Simulation summary

We ran DFT (PBEsol) on CrRu$_3$Zn$_2$ (P4/mmm, #123) (remark: doubtful) and found that its net moment is 0.11 μB per atom.
When CuNiP$_4$U$_2$ (P$\bar{4}$m2, #115) (periodic 1/1 multilayer) is calculated with DFT (PBEsol), the net moment is 0.39 μB per atom.